## Cd3Zn2Se2Te3 (R3m, No. 160), +6.75% shear deformation between [1-100] and [0001]
DFT-r2SCAN results
m_e*: 0.10 m_e